Simulation summary

ZrNb (space group P4/nmm)
functional: DFT (r2SCAN)
mean Bader charge (Zr): 0.45 e
mean Bader charge (Nb): -0.44 e

Li2AuSn2 (space group I41/amd)
functional: DFT (r2SCAN)
mean Bader charge (Li): 0.87 e
mean Bader charge (Au): -1.33 e
mean Bader charge (Sn): -0.21 e

orthorhombic Ga$_{2}$Cu$_{5}$Ca (space group #71)
functional: DFT (r2SCAN)
mean Bader charge (Ca): 1.39 e
mean Bader charge (Cu): -0.24 e
mean Bader charge (Ga): -0.10 e

monoclinic Re$_{2}$Rb$_{5}$N$_{6}$ (space group #15)
functional: DFT (r2SCAN)
mean Bader charge (Rb): 0.82 e
mean Bader charge (Re): 2.03 e
mean Bader charge (N): -1.36 e

tetragonal RuMnCaAs$_{2}$ (space group #119)
functional: DFT (r2SCAN)
mean Bader charge (Ca): 1.44 e
mean Bader charge (Mn): 0.74 e
mean Bader charge (Ru): -0.38 e
mean Bader charge (As): -0.90 e

tetragonal Bi$_{2}$Sc$_{2}$Ca$_{2}$P (space group #139)
functional: r2SCAN+rVV10
mean Bader charge (Ca): 1.41 e
mean Bader charge (Sc): 1.53 e
mean Bader charge (Bi): -1.87 e
mean Bader charge (P): -2.12 e

rhombohedral Zn$_{16}$PdZr$_{2}$ (space group #160)
functional: DFT (r2SCAN)
mean Bader charge (Zr): 1.48 e
mean Bader charge (Pd): -0.77 e
mean Bader charge (Zn): -0.14 e

trigonal CuAsSe (space group #164)
functional: DFT (r2SCAN)
mean Bader charge (Cu): 0.38 e
mean Bader charge (As): -0.02 e
mean Bader charge (Se): -0.37 e